{"compound": "Sr2N (strontium subnitride)", "space_group": "R-3m", "method": "phonons alone in PBEsol, at 300 K", "mean free path of electrons at 300 K [nm]": 38.9}
{"compound": "ClNa4O12V3Zn3", "space_group": "P-43n", "system": "wavelength: 1064", "method": "at 1064 nm, r2SCAN carried to HSE06's gap by Miller's rule", "largest phase-matched effective d at 1064 nm [pm/V]": 0.00, "phase-matched d²/n³ at 1064 nm [pm²/V²]": 0.00, "powder's d at 1064 nm [pm/V]": 1.52, "largest d for like polarisations at 1064 nm [pm/V]": 2.07}
{"compound": "LaAcO2Te", "space_group": "I4mm", "method": "r2SCAN+rVV10", "volume [Å³ per atom]": 23.2}
{"compound": "HgPbSe2", "space_group": "P3m1", "method": "DD-r2SCANH with spin-orbit coupling", "computed band gap [eV]": 0.91}
{"compound": "CaO5V2", "space_group": "Pmmn", "method": "r2SCAN+DMFT at 600 K with no U on the anions, paramagnetic, at long wavelengths", "long-wave refractive index by DMFT": 2.24}
{"compound": "GeO5Sr3", "space_group": "P4/ncc", "method": "r2SCAN meta-GGA", "net moment [μB per atom]": 0.00}
{"compound": "CoFe2Ni", "space_group": "P2/m", "method": "r2SCAN meta-GGA", "energy of formation [eV per atom]": -0.12}
{"compound": "CdHgZn", "space_group": "C2/c", "method": "G0W0@r2SCAN", "lifetime of electrons at 2 eV by G0W0 [fs]": 12.1, "inelastic mean free path of electrons at 2 eV by G0W0 [nm]": 12.3, "inelastic mean free path of electrons at 5 eV by G0W0 [nm]": 3.0, "lifetime of holes at 2 eV by G0W0 [fs]": 11.4, "inelastic mean free path of holes at 2 eV by G0W0 [nm]": 9.4}
{"compound": "CaAs2O6", "space_group": "P63/mcm", "method": "HSE06 hybrid DFT", "computed least direct gap [eV]": 5.95}
{"compound": "IrNb6Si", "space_group": "P-4m2", "system": "(001) slab", "method": "r2SCAN meta-GGA", "work function [eV]": 3.74}
{"compound": "Al9N10Sc", "space_group": "P3m1", "method": "r2SCAN meta-GGA", "largest coupling of a longitudinal thickness vibration [%]": 2.9, "largest longitudinal piezoelectric strain coefficient [pC/N]": 3.4, "largest longitudinal piezoelectric stress coefficient [C/m²]": 0.99, "largest transverse coefficient e31,f of a clamped film [C/m²]": 1.01, "largest longitudinal piezoelectric voltage coefficient [mV m/N]": 37.6, "largest harvesting figure e31,f²/ε [GPa]": 11.7}
{"compound": "MgSiN2 (magnesium silicon nitride)", "space_group": "Pmc21", "method": "r2SCAN meta-GGA", "density [g/cm³]": 3.16, "energy above competing phases [meV/atom]": 73, "cohesive energy [eV/atom]": 5.28, "experimental value": "MgSiN2 (Pna21): density 3140 kg/m³ (ceramic, 300 K)"}